Calculated properties

* orthorhombic Ac2AlTiO6 (space group Cmmm, No. 65): r2SCAN+U magnetic moment 0.00 μB per atom
* tetragonal CaAu2O4 (space group I4_1/a, No. 88): r2SCAN meta-GGA density 9.09 g/cm³, energy above competing phases -215 meV/atom, cohesive energy 4.14 eV/atom
* tetragonal RaBa2Br6 (space group I4/mmm, No. 139): r2SCAN+rVV10 density 4.71 g/cm³, energy above competing phases 24 meV/atom, cohesive energy 4.19 eV/atom
* hexagonal HfCrGe (space group P-62m, No. 189): DFT (PBE) volume 16.3 Å³ per atom
* MnBe (space group P63/mmc): r2SCAN meta-GGA calculated band gap 0.00 eV
* tetragonal BeFe4S5 (space group P4/n, No. 85): r2SCAN+rVV10 formation energy -0.57 eV per atom
* tetragonal Nb4Co5Ni2Ga4 (space group I-42m, No. 121): r2SCAN meta-GGA largest atomic moment 1.50 μB, magnetisation 0.38 T, size of the spin polarisation at Fermi level 3 %, lead of parallel spins over the best other order 13 meV per magnetic atom
* tetradymite (Bi2Te2S) (space group R-3m): rev-vdW-DF2 density 7.33 g/cm³, energy above competing phases -12 meV/atom; vs experiment: density = 7.3 g/cm³ (tetradymite)